Simulation summary

| Crystal | Space group | Functional | Result |
|---|---|---|---|
| Ba3Fe2PbS9 | P-3m1, No. 164 | DFT (PBEsol) | elastic constant C44 -4.23 GPa; largest spin moment on one atom 2.415 μB |
| Cd4ZnS5 | I-4m2, No. 119 | PET-OMAD-S (machine-learned potential) | elastic constant C44 27.25 GPa; Poisson's ratio (Hill average) 0.361; longitudinal speed of sound in a polycrystal 4.318 km/s; transverse speed of sound in a polycrystal 2.014 km/s; elastic Debye temperature 235.5 K |
| Mn8B3C | P422, No. 89 | MACE-MPA-0 (machine-learned potential) | elastic constant C44 163.6 GPa; Poisson's ratio (Hill average) 0.222; longitudinal speed of sound in a polycrystal 7.578 km/s; transverse speed of sound in a polycrystal 4.529 km/s; elastic Debye temperature 727.4 K |
| TiTaMoRu | P4mm, No. 99 | SevenNet-l3i5 (machine-learned potential) | elastic constant C44 61.43 GPa; Poisson's ratio (Hill average) 0.389; longitudinal speed of sound in a polycrystal 5.216 km/s; transverse speed of sound in a polycrystal 2.226 km/s; elastic Debye temperature 298.8 K |
| Mo4RuAlN2 | P-6m2, No. 187 | PET-MAD-S 1.6 (machine-learned potential) | elastic constant C44 68.26 GPa; Poisson's ratio (Hill average) 0.316; longitudinal speed of sound in a polycrystal 6.367 km/s; transverse speed of sound in a polycrystal 3.300 km/s; elastic Debye temperature 474.1 K |
| Ge2Bi2Se5 | R3m | rVV10 | elastic constant C44 7.78 GPa; Poisson's ratio (Hill average) 0.334 |
| MgScAgNi | F-43m, No. 216 | DFT (PBEsol) | elastic constant C44 45.02 GPa; Drude plasma energy (mean over directions) 5.772 eV; resistivity times mean free path, ρλ (mean over directions) 8.619 10⁻¹⁶ Ω m²; Poisson's ratio (Hill average) 0.340; longitudinal speed of sound in a polycrystal 4.856 km/s; transverse speed of sound in a polycrystal 2.390 km/s |
| RbSnAs | P3m1, No. 156 | PET-OMat-S+D3(BJ) (machine-learned potential) | elastic constant C44 15.54 GPa; Poisson's ratio (Hill average) 0.262; longitudinal speed of sound in a polycrystal 3.177 km/s; transverse speed of sound in a polycrystal 1.803 km/s; elastic Debye temperature 185.6 K |